When Ni3(PO4)2 (R-3m) (species: O2, start: crystal) is calculated with r2SCANh, the mass loss as O<sub>2</sub> in the first decomposition step is 19.7 %.

When CaBiSiO4Cl (P2/c) is calculated with r2SCAN+rVV10, the mass loss as O<sub>2</sub> in the first decomposition step is 6.4 %.

When Sn<sub>3</sub>(PO<sub>4</sub>)P (P3) is calculated with r2SCAN+rVV10, the mass loss as O<sub>2</sub> in the first decomposition step is 13.3 %.

When the potassium sodium ruthenium oxide KNaRuO<sub>4</sub> (Pnna) is calculated with r2SCAN, the mass loss as O<sub>2</sub> in the first decomposition step is 2.5 %.

We ran r2SCAN+D4 on S<sub>6</sub>O<sub>18</sub> (R-3) (species: O2, start: crystal) and found that its mass loss as O<sub>2</sub> in the first decomposition step is 20.0 %.

We ran r2SCAN+rVV10 on CaBi(AsO<sub>4</sub>)Cl<sub>2</sub> (P-1) and found that its mass loss as O<sub>2</sub> in the first decomposition step is 2.3 %.